Q: What does PET-OMat-S (machine-learned potential) give for Rb3TaTe4 (I-43m, no. 217)?
A: The ΔHf is -0.79 eV per atom.

Task: estimate the MS2 result for PdPtAu7 (P-31m) (remark: doubtful: it includes the strain energy of another functional's geometry).
Answer: ΔHf -0.01 eV per atom